Calculated properties

B3PW91 run on ditantalum pentoxide (Ta2O5) in Cmmm, at a pressure of 4.5 GPa finished: calculated VBM–CBM gap = 3.9 eV [measured: Ta2O5 (phase not stated) at ambient pressure: band gap 4.0 eV (approximate)]
r2SCAN+rVV10 run on Ag2CoSnS4 in I-42m, -0.8% biaxial strain in the (100) plane finished: calculated VBM–CBM gap = 0.6 eV